Calculated properties

We ran r2SCAN+rVV10 on orthorhombic ZnFrSbTe3 (Cmcm, #63) and found that its minimum zinc–tellurium bond distance d_min is 2.64 Å, its minimum antimony–tellurium bond distance d_min is 3.03 Å and its minimum francium–tellurium bond distance d_min is 3.92 Å.
When cubic TlNaFr2Cl6 (Fm-3m, #225) is calculated with r2SCAN+rVV10, the minimum thallium–chlorine bond distance d_min is 2.59 Å, the minimum sodium–chlorine bond distance d_min is 2.73 Å and the minimum francium–chlorine bond distance d_min is 3.76 Å.
When hexagonal SnMn (P63/mmc, #194) is calculated with r2SCAN, the minimum manganese–tin bond distance d_min is 2.76 Å.
When Cu2TiS4 (Imma) is calculated with r2SCAN, the minimum copper–sulfur bond distance d_min is 2.26 Å and the minimum titanium–sulfur bond distance d_min is 2.37 Å.
When cubic RhDyLiSb (F-43m, #216) is calculated with r2SCAN, the minimum dysprosium–rhodium bond distance d_min is 2.86 Å, the minimum lithium–dysprosium bond distance d_min is 2.86 Å and the minimum lithium–antimony bond distance d_min is 2.86 Å.
We ran r2SCAN on monoclinic Cu4Li2S3 (C2/m, #12) and found that its minimum copper–sulfur bond distance d_min is 2.24 Å and its minimum lithium–sulfur bond distance d_min is 2.44 Å.
When tetragonal PtNiLa2C (P4/mmm, #123) is calculated with r2SCAN, the minimum nickel–carbon bond distance d_min is 1.81 Å, the minimum lanthanum–carbon bond distance d_min is 2.66 Å and the minimum lanthanum–platinum bond distance d_min is 3.21 Å.
When cubic SnCuPdTi (F-43m, #216) is calculated with r2SCAN, the minimum palladium–tin bond distance d_min is 2.74 Å, the minimum titanium–copper bond distance d_min is 2.74 Å and the minimum titanium–palladium bond distance d_min is 2.74 Å.
When rhombohedral Fe8HfY3 (R3m, #160) is calculated with r2SCAN, the shortest Fe–Fe bond length is 2.53 Å, the minimum hafnium–iron bond distance d_min is 2.95 Å and the minimum yttrium–iron bond distance d_min is 2.96 Å.
When orthorhombic SiO2 (Ima2, #46) is calculated with r2SCAN, the minimum silicon–oxygen bond distance d_min is 1.60 Å.
We ran r2SCAN on monoclinic VK3O3Se (P21/m, #11) and found that its minimum vanadium–oxygen bond distance d_min is 1.68 Å, its minimum vanadium–selenium bond distance d_min is 2.38 Å and its minimum potassium–oxygen bond distance d_min is 2.67 Å.
We ran r2SCAN+U+rVV10 on tetragonal MoCs2SCl5 (I4mm, #107) and found that its minimum molybdenum–sulfur bond distance d_min is 2.15 Å, its minimum molybdenum–chlorine bond distance d_min is 2.43 Å and its minimum cesium–chlorine bond distance d_min is 3.56 Å.
We ran r2SCAN on La2Ag5Al5 (Pmmm) and found that its minimum silver–aluminum bond distance d_min is 2.70 Å and its minimum lanthanum–silver bond distance d_min is 3.14 Å.
When monoclinic Hf2Sc2N3 (C2/m, #12) is calculated with r2SCAN, the minimum hafnium–nitrogen bond distance d_min is 2.19 Å and the minimum scandium–nitrogen bond distance d_min is 2.21 Å.
When tetragonal GaZn2CoCa (P4/mmm, #123) is calculated with r2SCAN, the minimum cobalt–gallium bond distance d_min is 2.23 Å, the minimum cobalt–zinc bond distance d_min is 2.29 Å and the minimum calcium–zinc bond distance d_min is 3.20 Å.
We ran r2SCAN on cubic KSi (P-43n, #218) and found that its shortest Si–Si bond length is 2.41 Å and its minimum potassium–silicon bond distance d_min is 3.32 Å.
We ran r2SCAN+U on triclinic Co3Cu2O8 (P-1, #2) and found that its minimum cobalt–oxygen bond distance d_min is 1.82 Å and its minimum copper–oxygen bond distance d_min is 1.92 Å.
We ran r2SCAN on hexagonal AlTa4C2P (P-6m2, #187) and found that its minimum tantalum–carbon bond distance d_min is 2.18 Å, its minimum tantalum–phosphorus bond distance d_min is 2.54 Å and its minimum tantalum–aluminum bond distance d_min is 2.86 Å.
When triclinic C9H24Cl2N2O (P-1, #2) is calculated with r2SCAN+rVV10, the minimum hydrogen–oxygen bond distance d_min is 0.98 Å, the minimum hydrogen–nitrogen bond distance d_min is 1.04 Å, the minimum carbon–hydrogen bond distance d_min is 1.09 Å and the minimum hydrogen–chlorine bond distance d_min is 2.03 Å.
When hexagonal PdNiSi (P-62m, #189) is calculated with r2SCAN, the minimum nickel–silicon bond distance d_min is 2.31 Å and the minimum palladium–silicon bond distance d_min is 2.44 Å.
We ran r2SCAN on tetragonal PdRhTi2 (I4/mmm, #139) and found that its minimum titanium–palladium bond distance d_min is 2.73 Å and its minimum titanium–rhodium bond distance d_min is 2.73 Å.
We ran r2SCAN on tetragonal PtNi4Y2As3 (P-4m2, #115) and found that its minimum nickel–arsenic bond distance d_min is 2.26 Å, its minimum nickel–platinum bond distance d_min is 2.44 Å and its minimum yttrium–nickel bond distance d_min is 3.04 Å.
We ran r2SCAN+U on triclinic Ni5Li6O10 (P-1, #2) and found that its minimum lithium–oxygen bond distance d_min is 1.84 Å and its minimum nickel–oxygen bond distance d_min is 1.89 Å.
When hexagonal FeV3Hf2 (P63/mmc, #194) is calculated with r2SCAN, the minimum vanadium–iron bond distance d_min is 2.52 Å and the minimum hafnium–vanadium bond distance d_min is 2.90 Å.